## gaseous MoO2Cl2(OMe2), name: dichloro(dimethyl ether)dioxomolybdenum
ωB97X-D3(BJ) results
smallest O–Mo–O valence angle: 82 °
largest angle subtended at Mo by two O atoms: 174 °

## a-Al2O3 with a surface OH coverage of 7.2 per nm², bis(cyclopentadienyl)dimethylhafnium adsorbed, at a gas pressure of 10 Pa, in a 1.11 nm² simulation cell
transition-state theory on HSE06-D3(BJ)//r2SCAN+rVV10 results
remark: not checked against measurements; includes a surface proton's move; one patch of a glass that a learned potential made; the slab has a lower form
base-10 logarithm of the equilibrium fractional coverage of the intact adsorbate at 250 °C, without reactions: -6.4

## neutral H atom interacting with a neutral Sb atom in vacuum, lowest electronic state found, relative to the separated-atom limit
scalar-relativistic CCSD(T) results
remark: not checked against measurements
two-body interaction energy at 0.25 Å separation: 675.3 eV
two-body interaction energy at 0.3 Å separation: 456.5 eV
two-body interaction energy at 0.35 Å separation: 315.9 eV
two-body interaction energy at 0.4 Å separation: 223.7 eV
two-body interaction energy at 0.45 Å separation: 162.3 eV
two-body interaction energy at 0.5 Å separation: 120.6 eV

## H2S/(2×1)-O/Mo(110) with half a monolayer of threefold-site O, non-dissociative adsorption, θ = 0.89 nm⁻²
rev-vdW-DF2 results
remark: not checked against measurements; at best metastable, as a reacted form is lower in r2SCAN+rVV10
adsorption energy, negative when adsorption is favourable: -0.74 eV

## amorphous HfO2 with 6.7 OH per nm², reaction O-H* + Hf(MeCp)2Me(OMe) → O-Hf(MeCp)2Me* + MeOH (Hf(MeCp)2Me(OMe) = methoxo(methyl)bis(methylcyclopentadienyl)hafnium), 1.19 nm² cell, gas at 10 Pa
transition-state theory on ωB97M-V//r2SCAN+rVV10 results
remark: r2SCAN+rVV10 missed its lab check on sticking probabilities; a lower path may exist; one patch of a glass that a learned potential made
Arrhenius Ea of the reaction from the adsorbed state at 250 °C: 0.94 eV
log10 of the first-order rate constant for reaction of the adsorbed species, in s⁻¹, at 250 °C: 2.4
log10 of the reverse rate constant in s⁻¹ at 250 °C: 10.4
log10 of the probability of reaction per gas-surface collision at 250 °C: -2.4

## the gas-phase dissociative electron attachment e⁻ + SiCl(NH2)2 → Si(NH2)2 + Cl⁻
CCSD(T)//ωB97X-D3(BJ) results
remark: not checked against measurements
thermochemical threshold Eth(0 K): -0.83 eV

## amorphous indium gallium zinc oxide with an atomic ratio of In:Ga:Zn = 1:3:2, H atom (neighbours Ga at 1.70 Å (which has 4 O), Zn at 1.85 Å (4 O); nearest O at 2.45 and 2.52 Å) at an O vacancy holding one H (charge -1; as H on metal; the missing O was bonded to 3 Ga and 1 Zn; nearest metals Ga at 2.0 Å, Ga at 2.2 Å, Ga at 2.4 Å, Zn at 2.4 Å and Ga at 3.0 Å)
LAK on r2SCAN geometries results
remark: such values missed their lab check, which had only other elements; a learned potential made the glass; it may ionize in a larger cell; metals trap two of the electrons, and in HSE06 such forms are almost never as stable as charge +1; includes a lasting rearrangement of the glass
²H C_Q: 0.041 MHz
asymmetry parameter of the nuclear quadrupole interaction: 0.81

## MFM capacitor at V = 0 (film: Pca21 ZrO2 (111), both electrodes: Ti (0001)), 6 cation planes thick, hcp Ti strained to fit the film, single domain, polarization counted from cubic fluorite
PBEsol on r2SCAN+rVV10 geometries results
remark: the same calculation in HSE06 missed its lab check; the electrode is strained by up to 7.4%; an electrode reconstructed; an interface reacted
electron SBH at the interface on the tail side of the polarization vector: 0.75 eV
φBn at the interface where P points from the film into the electrode: 0.83 eV
hole barrier height for polarization directed away from the interface: 3.05 eV
p-type SBH (polarization into the interface): 2.98 eV

## the aqueous cleavage of the Si-O bond of Si(CH3)(OH)2-OSiH3 (a cluster model of a low-k organosilicate) by H2SO4, 3 further explicit waters, etchant at 1 mol/L, its parts already together, associative path
PBE0-D3(BJ)/SMD//B3LYP-D4 results
remark: this method missed its lab check; the change with temperature is unreliable
common logarithm of the transition-state theory (TST) rate per bond per second with 1 molar pre-associated etchant at 80 °C: -0.8
common logarithm of the transition-state theory (TST) rate per bond per second with 1 molar pre-associated etchant at 160 °C: 0.0

## one added water molecule (whole or as two hydroxyls) in amorphous InGaZnO4 of low density (5.24 g/cm³), at a site beside a void where it rests at charge 0 as two hydroxyls, with O bonded to In at 2.06 Å, In at 2.09 Å, and O bonded to Zn at 2.02 Å, In at 2.33 Å, In at 2.38 Å, Fermi level at the conduction band minimum, against water vapour
HSE06 (relaxed in HSE06) results
remark: a learned potential made the glass; not checked against measurements, and a related check on crystals missed; without dispersion; one site in one model
formation energy in charge state 0: -0.67 eV

## bare monoclinic ZrO2(-111), ligand transfer O* + CCl4 → O-CCl3* + Cl*, which hands Cl to a top Zr atom (originally bonded to 6 O), 1.33 nm² cell
RPBE//r2SCAN+rVV10 results
remark: not checked against measurements; the ligand ends on another atom
reaction energy from the separated reactants to the product: -1.36 eV

## a 4-layer stack of MoS2 in AbA CaC AbA BcB stacking, sites lettered from the bottom, anions in capitals
rev-vdW-DF2 results
remark: not checked against measurements
vacuum-aligned VBM (upper-side vacuum): -5.621 eV
E_CBM − E_vac (top side): -4.637 eV

## 4H-SiC, complex of a silicon vacancy and an interstitial hydrogen atom, 4H polytype, charge 0, spin 3/2, on the hexagonal site of Si, about C3v symmetry, nucleus: Si with 4 C at 1.88 to 1.89 Å, 4.61 Å from the atom with the most spin, mean of 3 alike
HSE06 results
remark: a state with opposed spins is lower; not HSE06's ground state
∫(ρ↑ − ρ↓) dV over the atom's Voronoi cell: 0.007 electrons
l = 0 projected spin population in the atom's PAW sphere: 0.001 electrons
net p-electron spin within the atom's projector augmented-wave sphere: 0.003 electrons
d-projected spin magnetization within the atom's PAW sphere: 0.001 electrons

## gaseous MoCpMe, name: (cyclopentadienyl)(methyl)molybdenum
r2SCAN-D4//ωB97X-D3(BJ) results
remark: the singlet is spin-contaminated, so the true gap is probably about twice this
Eel(S = 0) − Eel(S = 1): 0.24 eV

## wurtzite GaN, interstitial phosphorus atom
DD-RSH-CAM results
remark: a lower state may be missing; the guest may have taken a host atom's site; an unsure finite-size correction; this method missed its lab check
(5+/3+) defect level above the top of the valence band: 1.51 eV
(5+/3+) defect level below the bottom of the conduction band: 2.12 eV

## polar orthorhombic (Pca21) HfO2 with La on 6.25% of the cation sites, Si on 3.12% of the cation sites and compensating vacancies on 1.56% of the O sites, stress-free, one quasi-random Hf29La2SiO63 cell
HSE06 results
remark: a more distorted form of the stress-free polar phase is lower
mean static dielectric constant at fixed strain: 22.5
static relative permittivity εr along the long axis a at constant strain: 19.0
εb at fixed strain (static): 24.5
static relative permittivity εr along the polar c-axis at constant strain: 23.9

## fluorine substituting for oxygen in amorphous gallium zinc oxide with Ga:Zn = 1:1, where the host O had bonds of 1.79 Å to Ga and 1.90 and 1.95 Å to Zn, Fermi level at the bottom of the conduction band, with respect to 1/2 F2 and 1/2 O2
r²SCAN results
remark: a learned potential made the glass; not checked against measurements; one site in one model
formation energy in charge state +1: -0.57 eV

## single In atom inserted into an organosilicate glass network (SiCOH) with a 2:3 ratio of methyl groups to Si atoms, q = +1 e, averaged over the simulation cells
PBEsol on r2SCAN geometries results
remark: not checked against measurements; the glass is a bond-switching model
overall barrier to travel 10 Å from the most stable position: 0.76 eV

## Ge(100)-(2×1), with one H on each dimer atom, ordered monolayer of the alkene C4H8 (Ge-H* + R-CH=CH2 → Ge-CH2CH2R*, R = ethyl), 3.13 molecules per nm², 1 per cell
optB88-vdW on rev-vdW-DF2 geometries results
remark: not checked against measurements
energy of reaction per attached molecule starting from the unfunctionalised substrate and the gas (negative if downhill): -1.55 eV

## chlorine-passivated silicon (110) surface, reaction GeH4(g) + Cl* → H* + GeH3Cl(g) (exchange with a surface group; the two bonds swap partners) at a surface Si atom, periodic surface cell, 1.25 nm²
transition-state theory on r2SCAN+rVV10 results
remark: not checked against measurements; includes the strain of a crowded layer
base-10 logarithm of the per-site rate (s⁻¹, per free site) of barrier crossing from the gas at 1 Torr and 400 °C: -14.9
base-10 logarithm of the per-site rate (s⁻¹, per free site) of barrier crossing from the gas at 1 Torr and 600 °C: -10.8
base-10 logarithm of the per-site rate (s⁻¹, per free site) of barrier crossing from the gas at 1 Torr and 800 °C: -8.2
base-10 logarithm of the per-site rate (s⁻¹, per free site) of barrier crossing from the gas at 1 Torr and 1000 °C: -6.4

## a-Ta2O5 with a surface OH coverage of 4.7 per nm², reaction O-H* + Ru(EtCp)2 → O-Ru(EtCp)* + EtCpH (Ru(EtCp)2 = bis(ethylcyclopentadienyl)ruthenium) at a full inhibitor layer of aniline (bound by aniline + OH* → C6H6N* + H2O; 3.9 per nm²), less one molecule per cell,, simulation cell cross-section 1.27 nm²
HSE06-D3(BJ)//r2SCAN+rVV10 results
remark: not checked against measurements; from a constrained structure, not a true saddle; one patch of a glass that a learned potential made; the slab has a lower form
apparent activation energy relative to the separated reactants: 0.50 eV
inhibitor-induced shift in transition-state energy (inhibited minus uninhibited surface, each at its best site): 0.40 eV

## extra indium atom in fluorosilicate glass (SiOF) with F content of 7%, q = +1, midgap Fermi level, mean over the most stable site in each supercell
PBEsol on r2SCAN geometries results
remark: not checked against measurements; the glass is a bond-switching model
insertion energy relative to bulk In: 0.55 eV
E_sol vs. isolated In atom: -2.18 eV

## free-standing monolayer h-BN hosting Ga at one B site beside one missing N atom
HSE06 results
remark: such sites, shapes and spins missed their lab check
total magnetic moment (spin only) in charge state -1: 0.0 Bohr magnetons
nearest-neighbor distance of the Ga atom (to N) in the -1 charge state: 1.95 Å
net atomic charge of Ga from Bader analysis, charge state -1: 0.72 e

## wurtzite GaN with 4.17% Zn and 4.17% Hf on the cation sublattice, no applied stress, one SQS realization with cell contents Ga44Zn2Hf2N48, uniformly poled (one domain)
r2SCAN+rVV10 results
remark: this method missed its lab check
piezoelectric strain constant d33: 3.3 pm/V
piezoelectric strain constant d31: -1.6 pm/V
piezoelectric strain constant d15: -3.3 pm/V
effective piezoelectric coefficient d33,f of a clamped film along c: 2.38 pm/V